DFT results

With HSE06 on r2SCAN geometries, we obtain for an O atom (bonded to 1 Ga and 2 Zn at 1.81 to 1.91 Å) in low-density amorphous InGaZnO4 (4.75 g/cm³) (quenched structure 7, no defects) (remark: such values missed their lab check; a learned potential made the glass) a ¹⁷O NMR quadrupolar coupling parameter C_Q of 5.76 MHz. Calculations on an W cluster (n = 3) deposited on α-cristobalite SiO2(101) with 4.9 Q³ (single) silanols per nm² (no reaction with the surface) with rev-vdW-DF2 (remark: the same calculation in r2SCAN+rVV10 missed its lab check; may include a change of the surface itself; rests on an intact structure that is metastable against reacting with the surface; the flat form isn't level) yield an energy of the heaped or upright form less the flat-lying form of -0.39 eV.